At the HSE06 level, the (10-11) surface of Nb3W2Mo2 (R-3m) (3.8 Å film) shows a density of states N(E) averaged over approximately E_F ± 0.2 eV of 0.845 states/eV per atom.
At the PET-OMat-S (machine-learned potential) level, Ti8Mo4NiRh3 (#221) shows an enthalpy of formation of -0.45 eV atom⁻¹.
At the r²SCAN+rVV10 level, the point defect As_Si (site 1 of 3) in Ru6ZnSi5 (#12) (site fraction 1/10) shows a density of states N(E) averaged over approximately E_F ± 0.4 eV of 0.250 states/eV per atom.
At the PET-MAD-S 1.6 (machine-learned potential) level, Sc5SiSe2S2 (#12) shows a polycrystalline shear wave velocity of 3.770 km/s and a θ_D from the mean sound velocity of 462.1 K.
At the HSE06 level, the point defect Ti_Ni in LaNiO3 (#167) (site fraction 1/8) (remark: doubtful) shows a net spin magnetic moment per cell of 4 μB and a largest local spin magnetic moment μ_spin of 1.611 μB.
According to r²SCAN+SOC, the point defect B_C (site 2 of 2) in TiMoC (#160) (site fraction 1/8) has a density of states N(E) averaged over approximately E_F ± 0.4 eV of 0.709 states/eV per atom.
According to r2SCAN, the point defect F_N in Ti4N (#221) (F doping level: 12.5%) has a density of states N(E) averaged over approximately E_F ± 0.4 eV of 0.901 states/eV per atom.
At the rSCAN level, AlIn4P2Sb3 (#8) shows a calculated band gap E_g of 0.23 eV.
According to PBEsol, the point defect V_Ir^{0} in Mg5IrPt4 (#123) (relative to the pure elements, supercell of 40 atoms) has a formation energy of 0.39 eV.
At the r²SCAN+D4 level, SrCa2Zn2 (P4/mbm) shows a density of states N(E) averaged over approximately E_F ± 0.4 eV of 0.725 states/eV per atom.
At the PET-MAD-S 1.6 (machine-learned potential) level, Pb2Sn2SSe3 (#12) shows a cell volume per atom of 27.8 Å3/atom.
According to MS-B86bl, P substituting for C (next to 3 Mo and 3 Nb) in Nb2Mo2AlC3 (P63/mmc) (4.17% P) has a density of states N(E) averaged over approximately E_F ± 0.4 eV of 0.473 states/eV per atom.
At the MS1 level, a neutral La vacancy (site 3 of 3) in La5Ir2O12 (C2/m) (38-atom cell) shows a density of states N(E) averaged over approximately E_F ± 0.4 eV of 0.436 states/eV per atom.
At the PBEsol level, the (110) surface of CrCo5Ga4 (P4/mmm) (8.0 Å film) shows a surface energy σ of 1.91 J/m2.
At the PBEsol level, Ba4Mg4AsP3O2 (Amm2) shows a cell volume per atom of 22.2 Å3/atom.
According to SevenNet-l3i5 (machine-learned potential), La4PAs3 (#65) has a cell volume per atom of 29.1 Å3/atom.
At the PBEsol level, Sc3PdGaSn (#139) shows a longitudinal sound velocity v_l (polycrystalline) of 4.605 km/s, a polycrystalline shear wave velocity of 2.326 km/s and a θ_D from the mean sound velocity of 289.4 K.
According to WC, the point defect Zn_Sn (site 2 of 3) in La4GaSn3 (#25) (site fraction 1/12) has a density of states N(E) averaged over approximately E_F ± 0.4 eV of 0.936 states/eV per atom.
At the HSEsol level, Ag3Zn4Al4 (#2) shows a calculated band gap E_g of 0.00 eV.
According to r2SCAN, Hf4Co2CuRh (#123) has a lattice constant a of 3.213 angstrom, a unit cell dimension c of 6.356 angstrom, a calculated density of 12.63 g/cc, a ⟨d_NN⟩ of 2.762 angstrom, an average distance from Rh to its 14 nearest neighbors of 2.969 angstrom and an average distance from Cu to its 14 nearest neighbors of 2.969 angstrom.
At the mBEEF level, Ca6CoNiMn2O12 (R32) (remark: not the ground state) shows a magnetic moment per atom of 0.50 μB/atom.
According to rMS-RPBEl, the point defect V_In^{0} in indium arsenate (#63) (supercell of 36 atoms) has a net spin magnetic moment per cell of 3 μB and a largest local spin magnetic moment μ_spin of 0.643 μB.
At the rVV10 level, Rh substituting for Ge in GeS2 (P42/nmc) (1 in 8) shows a calculated occupied-unoccupied gap of 0.000 eV.
According to PET-OMat-S (machine-learned potential), Y2SnC (#166) has an isotropic shear modulus μ (Hill approximation) of 45.08 GPa, a Young's modulus E in the Hill approximation of 112.2 GPa, a C11 of 145.0 GPa, a C12 of 39.03 GPa, a C13 of 38.19 GPa and a C33 of 137.4 GPa.